First-principles data

| Crystal | Case | Method | Remark | Intrinsic-atomic-orbital (IAO) charge of Hf (ground state) [e] |
|---|---|---|---|---|
| amorphous HfO2 on amorphous Al2O3 | Hf atom (bonded to 6 O at 2.07 to 2.37 Å; 2.5 Å from the defect's centre; 3.5 Å into the amorphous HfO2 from the interface) at an O vacancy (charge -2; spin moment 2 μB; 5.1 Å into the amorphous HfO2 from the interface) in a stack | HSE06 | one small model of the interface; includes a wider rearrangement of the stack | 1.12 |